Calculated properties

1. monoclinic Hf5Te6Se2 in C2/m: MACE-MPA-0 (machine-learned potential) E_form -0.94 eV per atom
2. MnCo2Si in P4/mmm, As substituting for Si, 1 in 8: r2SCAN+rVV10 energy of substitution 1.15 eV
3. Y3VPd12 in P4/mmm, neutral Y vacancy (site 2 of 2), 32-atom cell: DFT-r2SCAN density of states within about 0.4 eV of the Fermi energy 0.669 states/eV per atom
4. monoclinic magnesium aluminum gallium telluride (Mg2Al3GaTe8) in C2: DFT-HSE06 computed band-gap energy 2.46 eV
5. cubic calcium rhodium oxide (CaRh3O4) in Pm-3n, nitrogen atom occupying an oxygen lattice site, 1 in 16: DFT-PBEsol energy of substitution 1.92 eV
6. orthorhombic Sr5CaAs4P2 in Amm2: DFT (LDA) (remark: doubtful: it includes the strain energy of another functional's geometry) excess enthalpy over a mechanical mixture of P-62m Ca3As2P and P-62m Sr3As2P 6.137 meV per atom
7. Co2In3 in P-3m1, neutral In interstitial, 30-atom cell: DFT-HSE06 density of states within about 0.4 eV of the Fermi energy 0.234 states/eV per atom, spin polarisation of the electronic states near the Fermi level 0.16 %, largest local magnetic moment (spin contribution) 1.687 Bohr magnetons
8. tetragonal strontium gold fluoride (SrAuF4) in I4/mcm, neutral interstitial gold, 24-atom cell, from the pure elements: optB88-vdW (remark: doubtful: it includes the strain energy of another functional's geometry) ΔE_f 1.86 eV
9. scheelite-type BaWO4 in I41/a, Cu substituting for W, 25% Cu: DFT-r2SCAN total spin moment m_s of the cell 5 Bohr magnetons, largest local magnetic moment (spin contribution) 1.108 Bohr magnetons
10. rhombohedral Ti7VCN7 in R3m: r2SCAN+SOC (remark: doubtful: it includes the strain energy of another functional's geometry) E_form -1.75 eV per atom
11. monoclinic Hf2Zr4Pt3AuNi2Al6 in Cm: r2SCAN+rVV10 atomic volume 17.0 A^3/atom
12. trigonal potassium silver vanadium chloride (K2AgVCl6) in P-3m1: DFT-PBEsol bulk modulus 13 GPa
13. HfIr5Al4 in P4/mmm, (110) surface, 4.2 Å film: DFT-r2SCAN density of states within about 0.2 eV of the Fermi energy 0.599 states/eV per atom
14. InAl3As2Sb2 in R3m: DFT-HSE06 computed lowest direct band-gap energy E_dir 1.078 eV
15. triclinic nickel boride (Ni3B) in P1, copper atom occupying a nickel lattice site (next to 3 B and 10 Ni), 1 in 24: DFT-PBEsol energy of substitution 0.38 eV
16. Cu2InSe2S in Cc, (010) surface, 11.7 Å film: PET-OMat-S (machine-learned potential) surface energy 0.39 J m-2
17. orthorhombic intermetallic AgPt3AlGa in Pmc21: DFT-PBEsol atomic volume 14.9 A^3/atom
18. monoclinic intermetallic PtNiGa in C2/m, (100) face, 12.0 Å film: optPBE-vdW (remark: doubtful: it includes the strain energy of another functional's geometry) surface energy 1.52 J m-2
19. iridium nickel selenide (IrNi3Se8), neutral selenium vacancy defect (next to 3 Ni) in a sheet, 36-atom cell: DFT-HSE06 density of states within about 0.4 eV of the Fermi energy 0.311 states/eV per atom
20. Cd3S2Se in P63mc, (10-10) surface, 3.6 Å film: DFT (LDA) (remark: doubtful: it includes the strain energy of another functional's geometry) surface energy 0.37 J m-2
21. orthorhombic indium aluminum arsenide (InAl2As3) in Cmc21: DFT-HSE06 computed band-gap energy 2.00 eV
22. Hf2PdAu3 in P4mm, (110) surface, 7.4 Å film: DFT-HSE06 workfunction 4.49 eV
23. tetragonal InGa3P2Sb2 in P-4m2, boron atom occupying a gallium lattice site (next to 4 Sb), 1 in 12: DFT-r2SCAN unit cell dimension a 4.140 Å, c-axis length 11.69 Å, average of the 4 shortest interatomic distances from the doping site 2.337 Å, volumetric strain based on volume per atom -2.804 %
24. cubic intermetallic Mn3Ir in Fm-3m: OFR2 density of states within about 0.4 eV of the Fermi energy 0.883 states/eV per atom, spin polarisation of the electronic states near the Fermi level 1.64 %, largest local magnetic moment (spin contribution) 3.917 Bohr magnetons [observed: Mn3Ir (phase not stated): ordered moment 2.6 μB (for Mn)]
25. monoclinic Y3Te2S2 in C2/m, (001) face, 14.4 Å film: r2SCAN+rVV10 density of states within about 0.2 eV of the Fermi energy 0.259 states/eV per atom
26. tetragonal intermetallic Li3ZnSc8Ni4 in I4/mmm: DFT-r2SCAN atomic volume 18.0 A^3/atom
27. 9R perovskite BaSiO3: DFT-HSE06 m_h* (harmonic average over directions) 1.853 m0
28. monoclinic PtCo2CuRuAl5 in Cm: DFT-r2SCAN Cu–neighbour distance averaged over the 12 closest atoms 2.610 Å, Ru–neighbour distance averaged over the 12 closest atoms 2.624 Å
29. La3Ti4O12 in Amm2, neutral La vacancy (site 1 of 3), 38-atom cell: DFT-r2SCAN average outward breathing displacement of the defect's nearest neighbours 0.121 Å, maximum host-atom displacement Δr_max 0.290 Å
30. Nb5V2CN6 in P3m1: rSCAN density of states within about 0.4 eV of the Fermi energy 0.300 states/eV per atom
31. MgZnO2 in Cmmm, neutral Zn vacancy (site 2 of 2), 24-atom cell, from the pure elements: MACE-MPA-0 (machine-learned potential) ΔE_f 3.59 eV
32. FeRh2S4 in I41/amd, Ni substituting for Fe, 1 in 4: DFT (LDA) density of states within about 0.4 eV of the Fermi energy 0.531 states/eV per atom